DFT results

Calculations on the (100) surface of Al2TeO6 (Pnma) with DFT-r2SCAN yield a surface energy σ of 1.75 J/m^2.
With DFT-r2SCAN, we obtain for the (010) face of Ti$_{3}$Ru$_{6}$AlSi$_{2}$ (titanium ruthenium aluminum silicide) (Immm) a surface energy σ of 2.57 J/m^2.
Calculations on the (012) face of intermetallic Zr$_{2}$Sn (Pnma) with DFT-r2SCAN yield a surface energy σ of 1.53 J/m^2.
With DFT-r2SCAN, we obtain for the (101) face of BaCa$_{2}$Zn$_{3}$Te$_{2}$O$_{12}$ (I4$_{1}$/acd) a surface energy σ of 1.09 J/m^2.
With r2SCAN+rVV10, we obtain for the (0001) face of Bi$_{7}$Se$_{11}$ (bismuth selenide) (P3m1) a surface energy σ of 0.15 J/m^2.
With DFT-r2SCAN, we obtain for the (310) face of Bi$_{2}$O$_{2}$(SO$_{4}$) (C2/c) a surface energy σ of 0.50 J/m^2.
Calculations on Sr2IrSbO6(10-1) (P2_1/c, #14) with DFT-r2SCAN yield a surface energy σ of 1.12 J/m^2.
With DFT-r2SCAN, we obtain for the (120) face of Cu$_{7}$ZnTa$_{7}$TcN$_{16}$ (C2/m) a surface energy σ of 1.13 J/m^2.
Calculations on the (102) face of BiZnO$_{2}$Cl (P4mm) with DFT-r2SCAN (remark: may be polar) yield a surface energy σ of 0.66 J/m^2.
With DFT-r2SCAN, we obtain for the (01-15) face of Lu$_{27}$In$_{7}$ZrN$_{35}$ (lutetium indium zirconium nitride) (R3) a surface energy σ of 2.27 J/m^2.
With DFT-r2SCAN, we obtain for the (01-1) surface of Li3CuGaAl3Ge8N16 (P1) a surface energy σ of 1.82 J/m^2.
Calculations on the (021) surface of GeSBrCl (Pna21) with DFT-r2SCAN yield a surface energy σ of 0.03 J/m^2.
With DFT-r2SCAN, we obtain for the (011) face of GaSi$_{3}$C$_{3}$N (Pm) (remark: may be polar) a surface energy σ of 2.51 J/m^2.
With r2SCAN+rVV10, we obtain for the (001) face of PbLaS (lead lanthanum sulfide) (Pmmn) (remark: perhaps lowered by a distortion) a surface energy σ of 0.79 J/m^2.
With DFT-r2SCAN, we obtain for the (110) face of LiHgCd$_{3}$InTe$_{2}$Se$_{4}$ (P-42$_{1}$m) a surface energy σ of 0.35 J/m^2.
Calculations on the (0001) face of PdMo$_{13}$S$_{26}$ (palladium molybdenum sulfide) (P-1) with r2SCAN+rVV10 yield a surface energy σ of 0.19 J/m^2.
Calculations on the (001) surface of PbY8Ta3O21 (C2) with DFT-r2SCAN (remark: may be polar) yield a surface energy σ of 1.24 J/m^2.
With DFT-r2SCAN, we obtain for the (110) face of YMoN$_{3}$ (yttrium molybdenum nitride) (C2/c) (remark: perhaps lowered by a distortion) a surface energy σ of 1.32 J/m^2.
Calculations on the (201) surface of FeSi-type RuSi (P213) with DFT-r2SCAN yield a surface energy σ of 2.33 J/m^2.
With DFT-r2SCAN, we obtain for the (01-12) face of InPO$_{4}$ (P3$_{1}$21) a surface energy σ of 0.60 J/m^2.
Calculations on the (10-11) face of Y$_{3}$CuSnS$_{7}$ (yttrium copper tin sulfide) (P6$_{3}$) with DFT-r2SCAN (remark: may be polar) yield a surface energy σ of 0.67 J/m^2.
Calculations on the (011) face of LiMnPd$_{14}$S$_{16}$ (lithium manganese palladium sulfide) (Cm) with DFT-r2SCAN (remark: may be polar) yield a surface energy σ of 0.86 J/m^2.
Calculations on the (11-20) face of BiCuS$_{2}$ (bismuth copper sulfide) (P3m1) with DFT-r2SCAN yield a surface energy σ of 0.35 J/m^2.
Calculations on the (111) face of Cu$_{2}$O$_{3}$ (copper oxide) (Fdd2) with r2SCAN+U+rVV10 (remark: may be polar) yield a surface energy σ of 1.05 J/m^2.
With DFT-r2SCAN, we obtain for the (011) face of MgV$_{4}$O$_{8}$ (magnesium vanadium oxide) (Imm2) a surface energy σ of 1.03 J/m^2.
With r2SCAN+rVV10, we obtain for the (100) face of Al$_{6}$As$_{4}$S$_{3}$ (Cmc2$_{1}$) a surface energy σ of 0.75 J/m^2.
With r2SCAN+rVV10, we obtain for the (0001) surface of HgAl2Se2 (P-3m1) a surface energy σ of 0.12 J/m^2.
Calculations on the (11-21) face of Sc$_{2}$B$_{3}$C (P6/mmm) with DFT-PBEsol yield a surface energy σ of 2.79 J/m^2.
With DFT-r2SCAN, we obtain for the (0001) surface of BeWN2 (P63mc) (remark: may be polar) a surface energy σ of 2.68 J/m^2.
With DFT-r2SCAN, we obtain for the (210) surface of MgAl2SiN4 (Pmn21) a surface energy σ of 2.34 J/m^2.
Calculations on the (10-18) face of Ca$_{7}$Mg$_{2}$Sb$_{2}$Te$_{6}$ (P-3m1) with r2SCAN+rVV10 yield a surface energy σ of 0.69 J/m^2.
Calculations on the (010) face of SrBeF$_{4}$ (strontium beryllium fluoride) (P2$_{1}$/c) with DFT-r2SCAN yield a surface energy σ of 0.41 J/m^2.